First-principles data

## WF₆ on the bare GaAs(110) surface, coverage 0.74 per nm², intact
HSE06-D3//r²SCAN+rVV10 results
remark: the same calculation in r2SCAN+rVV10 missed its lab check
adsorbate binding energy Eb (more negative = stronger binding): -0.61 eV

## interstitial O in amorphous In-Ga-Zn-O with an In:Ga:Zn atomic ratio of 1:1:4, at a site where it rests at charge 0 as a peroxide ion, with O bonded to Zn at 2.02 Å, Zn at 2.06 Å, In at 2.62 Å, and O bonded to Zn at 2.03 Å, Zn at 2.05 Å, Zn at 2.10 Å
HSE06 results
remark: a learned potential made the glass; not checked against measurements, and a related check on crystals missed; a single hole may be bound too weakly; one site in one model
(0/1-) CTL below the CBM: 0.49 eV
(1-/2-) CTL below the CBM: 0.92 eV
(0/1-) CTL above the VBM: 1.89 eV
(1-/2-) CTL above the VBM: 1.46 eV